[PET-OMat-S (machine-learned potential)] Mg2AuIn (P4/mmm), Ge substituting for In, 1 in 8: substitution energy = 0.13 eV